Calculated properties

| formula | symmetry | theory | result |
|---|---|---|---|
| Mg₂Sc₃AlO₈ | R3̄m, #166 | G0W0+BSE | binding energy of the lowest direct exciton 0.874 eV; energy of the lowest bright exciton 5.939 eV; refractive index at 589 nm with excitons 1.921 |
| Ca₂TeF₂ | I4/mmm, #139 | HSE06+BSE | binding energy of the lowest direct exciton 0.496 eV; refractive index at 589 nm with excitons 2.639 |